Al4SiC4 (space group Pnma); HSE; total magnetic moment per atom 0.00 μB/atom
Mg2HgSe3 (space group Cc); r²SCAN; total magnetic moment per atom 0.00 μB/atom
KSnAs (space group P6_3mc); HSE06+D3; total magnetic moment per atom 0.00 μB/atom
PbFCl-type PrOCl (space group P4/nmm); r²SCAN+rVV10 (remark: 4f moments left out); total magnetic moment per atom 0.00 μB/atom
Rb2TeO3 (space group C2/m); r²SCAN; total magnetic moment per atom 0.00 μB/atom
M-fergusonite praseodymium niobate; r²SCAN (remark: 4f moments left out); total magnetic moment per atom 0.00 μB/atom
Li2Ac2Sn3 (space group Cmcm); r²SCAN+rVV10; total magnetic moment per atom 0.00 μB/atom
NaZr3Te6 (space group P-3m1); r²SCAN+rVV10; total magnetic moment per atom 0.00 μB/atom
ordered Ba1.875Sr0.125CuO3 (space group C2); r²SCAN+U; total magnetic moment per atom 0.00 μB/atom
Ca26Pb(O2)27 (space group I4/mmm); r²SCAN; total magnetic moment per atom 0.00 μB/atom
LuCoAl (space group Amm2); r²SCAN (remark: the magnetic order is undecided); total magnetic moment per atom 0.00 μB/atom
ordered Cs1.75K0.25PdI6 (space group I-42m); HSEsol; total magnetic moment per atom 0.00 μB/atom
moncheite (platinum ditelluride); optB88-vdW; total magnetic moment per atom 0.00 μB/atom
1T-TiTe2 (space group P-3m1); optB86b-vdW; total magnetic moment per atom 0.00 μB/atom
Sr2Bi2S5 (space group Pnma); r²SCAN+rVV10; total magnetic moment per atom 0.00 μB/atom
MgAl2Te4 (space group I-4); r²SCAN; total magnetic moment per atom 0.00 μB/atom
SrCuTeF (space group P4/nmm); r²SCAN+rVV10; total magnetic moment per atom 0.00 μB/atom
CeTi4N6 (space group Cmcm); r²SCAN; total magnetic moment per atom 0.00 μB/atom
Lu2ZrO5 (space group C2/c); r²SCAN; total magnetic moment per atom 0.00 μB/atom
Mg2CdO3 (space group P-3m1); r²SCAN; total magnetic moment per atom 0.00 μB/atom
Mg3CdO4 (space group P-43m); r²SCAN+rVV10; total magnetic moment per atom 0.00 μB/atom
YMgSn2 (space group I-42m); r²SCAN; total magnetic moment per atom 0.00 μB/atom
Mg4Ag3Tl (space group P4/mmm); r²SCAN; total magnetic moment per atom 0.00 μB/atom
Y2AsSe (space group P4/mmm); r²SCAN; total magnetic moment per atom 0.00 μB/atom